DFT results

When RbGeBr3 (Pna21) is calculated with r2SCAN+rVV10, the first moment of the normalized rubidium partial phonon density of states is 61 cm-1, the first moment of the normalized germanium partial phonon density of states is 134 cm-1 and the first moment of the normalized bromine partial phonon density of states is 82 cm-1. We ran r2SCAN meta-GGA on tetragonal Al2MgN4Si (I-42m) and found that its first moment of the normalized magnesium partial phonon density of states is 358 cm-1, its first moment of the normalized aluminum partial phonon density of states is 431 cm-1, its first moment of the normalized silicon partial phonon density of states is 528 cm-1 and its first moment of the normalized nitrogen partial phonon density of states is 627 cm-1. We ran r2SCAN+U on rhombohedral O8RbS2V (R-3) and found that its first moment of the normalized rubidium partial phonon density of states is 72 cm-1, its first moment of the normalized vanadium partial phonon density of states is 294 cm-1, its first moment of the normalized sulfur partial phonon density of states is 683 cm-1 and its first moment of the normalized oxygen partial phonon density of states is 514 cm-1. When YTeO4F (C2/m) is calculated with r2SCAN meta-GGA, the first moment of the normalized yttrium partial phonon density of states is 184 cm-1, the first moment of the normalized tellurium partial phonon density of states is 237 cm-1, the first moment of the normalized oxygen partial phonon density of states is 414 cm-1 and the first moment of the normalized fluorine partial phonon density of states is 273 cm-1.